Calculations on a Si atom (bonded to 2 O at 1.64 to 1.92 Å and 2 Si at 2.35 to 2.38 Å; 4.1 Å from the defect's centre; 0.9 Å into the Si from the interface) at a Si vacancy (charge 0; 0.6 Å into the Si from the interface) in a stack of SiO2 film on the Si(001) substrate in model 3 with HSE06 (remark: one small model of the interface; includes a wider rearrangement of the stack; atoms move off their sites) yield an IAO partial charge on Si in the ground state of 0.89 e.

With HSE06, we obtain for a Si atom (bonded to 4 C at 1.85 to 1.88 Å; 1.8 Å from the defect's centre; 1.4 Å into the 4H-SiC from the interface at the C face (000-1) of 4H-SiC) at a C dangling bond (backed by three Si) (charge 0; spin moment 1 μB; 1.0 Å into the 4H-SiC from the interface at the C face (000-1) of 4H-SiC) in a stack of model 2 of a 4H-SiC slab with SiO2-covered polar surfaces (remark: one small model of the interface) an IAO partial charge on Si in the ground state of 1.06 e.